{"compound": "Mg₃GaSn₄", "space_group": "Pmmm", "system": "neutral Sn on the Ga site (SnGa), 32-atom simulation cell", "method": "hybrid DFT (HSE06)", "electronic DOS in a window of about ±0.4 eV centered on the Fermi energy [states/eV per atom]": 0.402}
{"compound": "Zr4ZnInC2", "space_group": "P-6m2", "system": "Cd substituting for Zn, 1 in 4", "method": "HISS", "electronic DOS in a window of about ±0.4 eV centered on the Fermi energy [states/eV per atom]": 0.367}
{"compound": "Hf2ZrTiSe8", "space_group": "P2/m", "method": "rVV10", "electronic DOS in a window of about ±0.4 eV centered on the Fermi energy [states/eV per atom]": 0.216}
{"compound": "Zr₅Pb₃Se", "space_group": "P6₃/mcm", "method": "DFT (LDA)", "electronic DOS in a window of about ±0.4 eV centered on the Fermi energy [states/eV per atom]": 0.546}
{"compound": "L12 MnPt₃", "space_group": "Pm3̄m", "system": "Ru at the Pt position (RuPt), substitution level 1/24", "method": "DFT (r2SCAN)", "remark": "doubtful", "electronic DOS in a window of about ±0.4 eV centered on the Fermi energy [states/eV per atom]": 0.694, "spin polarisation in the vicinity of the Fermi level [%]": 12.89, "cell spin magnetic moment [μ_B]": 33.5, "maximum spin magnetic moment on a single atom [μ_B]": 4.128}
{"compound": "WMoGeSi3", "space_group": "P4/mmm", "system": "Fe substituting for W (next to 2 Ge and 8 Si), 1 in 8", "method": "DFT (PBEsol)", "electronic DOS in a window of about ±0.4 eV centered on the Fermi energy [states/eV per atom]": 0.180, "spin polarisation in the vicinity of the Fermi level [%]": 5.08, "cell spin magnetic moment [μ_B]": 1.373, "maximum spin magnetic moment on a single atom [μ_B]": 1.327}
{"compound": "IrCoGe₂Si₂", "space_group": "C2/m", "method": "DFT (LDA)", "electronic DOS in a window of about ±0.4 eV centered on the Fermi energy [states/eV per atom]": 0.384}
{"compound": "RhCoHgGa", "space_group": "F4̄3m", "method": "DFT (PBEsol)", "electronic DOS in a window of about ±0.4 eV centered on the Fermi energy [states/eV per atom]": 0.881, "spin polarisation in the vicinity of the Fermi level [%]": -18.51, "maximum spin magnetic moment on a single atom [μ_B]": 0.245}